DFT (PBEsol) predicts that CsGaBr3 in C2/m has a theoretical direct band gap of 2.926 eV.